First-principles data

Task: estimate the LAK on r2SCAN geometries result for an O atom (bonded to 2 In and 1 Ga; 2.80 Å from the defect) at an O vacancy (charge 0; the missing O was bonded to 2 In and 1 Zn; nearest metals Zn at 1.6 Å, In at 1.9 Å, In at 2.5 Å, Ga at 3.0 Å and Ga at 3.5 Å) in low-density amorphous InGaZnO4 (4.75 g/cm³) (remark: such values missed their lab check; a learned potential made the glass).
Answer: NQCC C_Q for ¹⁷O 5.36 MHz